PET-OMat-S (machine-learned potential) predicts that trigonal CoPtRuSi$_{6}$ in P$\bar{3}$m1 (ordered P$\bar{3}$m1 structure with 33% unlike-atom pairs) has a bulk modulus of 157 GPa.

DFT-r2SCAN gives CaF2-type Ga$_{2}$Pt a bulk modulus of 135 GPa.

DFT-PBE predicts that rhombohedral GeN$_{2}$Zn in R3m has a bulk modulus of 145 GPa.

PET-OMAD-S+D3(BJ) (machine-learned potential) gives trigonal Ga$_{8}$S$_{7}$Se in P3m1 a bulk modulus of 43 GPa.

SevenNet-0 (machine-learned potential) predicts that tetragonal Mg$_{5}$S$_{4}$Se in I4/mmm has a bulk modulus of 70 GPa.

PET-OMAD-S (machine-learned potential) predicts that HfTi3Si2Ge2 in Pm has a bulk modulus of 137 GPa.

AM05 predicts that tetragonal O$_{2}$Zr has a bulk modulus of 199 GPa. Experiment gives O2Zr (O2Zr type, 7-coordinated, P21/c) a bulk modulus of 210 GPa.

PET-OMAD-S (machine-learned potential) predicts that cubic Ca$_{3}$SSn in Pm$\bar{3}$m has a bulk modulus of 42 GPa.